First-principles data

## cubic Mg₆Si₂N(111) (space group No. 225), 14.6 Å film
DFT-r2SCAN results
density of states within about 0.2 eV of the Fermi energy: 0.232 states/eV per atom

## rhombohedral Pd₃AuSn₆(112̄0) (space group No. 166), 4.4 Å film
DFT-HSE06 results
density of states within about 0.2 eV of the Fermi energy: 0.426 states/eV per atom

## tetragonal Ir₈Co(100) (space group No. 139), 4.0 Å film
DFT-PBEsol results
density of states within about 0.2 eV of the Fermi energy: 1.139 states/eV per atom
degree of spin polarisation around EF: 1.37 %
maximum local spin moment: 1.698 μ_B

## orthorhombic HfPtZn(100) (space group No. 63), 6.5 Å film
vdW-DF-cx results
remark: doubtful
density of states within about 0.2 eV of the Fermi energy: 0.657 states/eV per atom